formula	space group	system	method	remark	result
1L BiOCl on a Co (0001) electrode	-	-	r2SCAN+rVV10 with HSE06 band edges	this method failed a lab check: a barrier's change between two contacts, against spectra	electron barrier -0.404 eV
RhFe2Hf3	P4/mmm, No. 123	-	r2SCAN + SOC	-	orbital moments (spins along a, Fe) 0.023 μB
NiBa3O4	R-3, No. 148	-	r2SCAN+U	-	hole mass (in the ab plane) 1.9 m_e; hole mass (along c) 5.1 m_e
anti-Ruddlesden-Popper Ca4Sb2O	I4/mmm	Sb vacancy	DD-RSH-CAM	further charges may be stable	transition level above valence band (+2/+1) 0.71 eV; transition level below conduction band (+2/+1) 1.02 eV; transition level above valence band (+1/0) 1.73 eV; transition level below conduction band (+1/0) 0.00 eV
Sb2S3 (100) covered by V2MoO8 (010)	-	-	r2SCAN+rVV10 with HSE06 band edges	-	valence offset (film less substrate) -1.68 eV; conduction offset (film less substrate) -1.52 eV
MgAu4Zn2	I4/mmm	-	DFT (r2SCAN)	-	quadrupole coupling size (Au) 314 MHz; highest NQR line (Au) 174 MHz
Cu2La2O2SeS	P4mm, No. 99	conduction electrons	HSE06 + SOC	-	Seebeck coefficient at 600 K (doping 1e+18 per cm³) -576 μV/K; Seebeck coefficient at 600 K (doping 1e+19 per cm³) -380 μV/K; Seebeck coefficient at 600 K (doping 1e+20 per cm³) -195 μV/K; Seebeck coefficient at 600 K (doping 1e+21 per cm³) -77 μV/K
GaAs	-	nearest-neighbor Ga_As–Se_As pair	hybrid DFT (HSE06)	another spin is within 0.1 eV	net spin moment (charge +1) 2 μB
CdSO4·H2O	P21/c	interstitial Cd, in the growth that favours it most	r2SCAN with HSE06 band edges	-	formation energy with Fermi level at valence band top (charge +1) 0.46 eV
Cu5Ni12La2	R-3m, No. 166	-	r2SCAN + SOC	-	orbital moments (spins along c, La) -0.009 μB; orbital moments (spins along a, La) -0.005 μB
Ca6Si2N	Fm-3m, No. 225	-	DFT (r2SCAN)	-	net magnetic moment 0.0 μB per atom
Rh5FeMg4	P4/mmm, No. 123	-	r2SCAN + SOC	-	orbital moments (spins along c, Fe) 0.057 μB; orbital moments (spins along a, Fe) 0.058 μB
UEr3Cs3S8	R-3m, No. 166	-	r2SCAN+rVV10	4f levels left out	formation energy with spin-orbit coupling -2.102 eV/atom
Fe5Ni6Rh	Cmmm	-	r2SCAN + SOC	-	orbital moments (spins along b, Rh) 0.058 μB; orbital moments (spins along c, Rh) 0.058 μB
junction between AlPSb (43.75% Sb) and InP on a (001) InP substrate	-	-	HSE06 + SOC	the electron barrier from the first layer into the second and hole barrier from the first layer into the second missed their lab checks	electron barrier from the first layer into the second -0.323 eV
RbAuF4	I4/mcm	197Au Mössbauer spectrum	DFT (r2SCAN)	-	quadrupole splitting (Au) -1.71 mm/s; field gradient Vzz (Au) -16.1 ×10²¹ V/m²; field gradient's asymmetry (Au) 0.08
CrScCsCl6	C2, No. 5	-	r2SCAN + SOC	-	orbital moments (spins along b, Cr) -0.009 μB
AuPt2Rh	P4/mmm, No. 123	-	DFT (r2SCAN)	-	field gradient Vzz (Pt) 0.73 ×10²¹ V/m²; field gradient's asymmetry (Pt) 0.00; field gradient Vzz (Au) 1.78 ×10²¹ V/m²; field gradient's asymmetry (Au) 0.00; quadrupole coupling size (Au) 23.6 MHz; highest NQR line (Au) 11.8 MHz
TiMg2O4	P4_122, No. 91	Nb_Ti, growth conditions most conducive to defect formation	r2SCAN with HSE06 band edges	-	formation energy with Fermi level in mid gap -1.08 eV
TlCrSe2O8	P-3, No. 147	-	r2SCAN + SOC	-	magnetic anisotropy constant 0.016 MJ/m³; magnetic anisotropy energy 0.018 meV per magnetic atom
VRuSe4	P1, No. 1	-	r2SCAN+rVV10	-	electrons per atom (filled shells, Ru 4d) 6.9; band centre from the Fermi level (filled shells, Ru 4d) -3.20 eV; electrons per atom (filled shells, V 3d) 3.8; band centre from the Fermi level (filled shells, V 3d) -2.54 eV; electrons per atom (filled shells, Se 4p) 4.3; band centre from the Fermi level (filled shells, Se 4p) -3.52 eV
MgHgSi2As4	I-4	-	DFT (r2SCAN)	-	quadrupole coupling size (Hg) 99.5 MHz; highest NQR line (Hg) 49.8 MHz
CaBa2B6O12	R-3c, No. 167	absolute temperature 300 K	DFT (r2SCAN)	-	frequency below which heat is carried (90%) 108 cm-1
BiCaBa2O6	R-3, No. 148	-	DFT (r2SCAN)	-	spin wave stiffness 828 meV Å²; exchange stiffness 2.1 pJ/m